Calculated properties

PCl₃ on the Si(100)-(2×1):H surface, one H on every dimer atom, coverage 0.85 per nm², intact | r2SCAN+rVV10 (remark: at best metastable, as a reacted form is lower in r2SCAN+rVV10) | d_min(P_ads···H_surf), nonbonded 2.75 Å | largest change in P–Cl bond distance upon adsorption 0.006 Å